Task: estimate the r²SCAN result for Be1 O7 Si2 Sr2 (P-421m).
Answer: in-plane (ab) hole effective mass 3.8 mₑ and hole effective mass along [001] 13 mₑ